First-principles data

When Al2Ga3ScN6 (P-4m2) is calculated with PBEsol, the conduction-band effective mass is 0.28 m_0.

We ran LAK on Mg2CdSeTe2 (I-4m2) and found that its conduction-band effective mass is 0.18 m_0.

We ran r2SCAN+rVV10 on ZnSr2BaSi2O8 (P-3m1) and found that its conduction-band effective mass is 0.40 m_0.

We ran LMBJ on KYSSe (R3m) and found that its conduction-band effective mass is 0.72 m_0.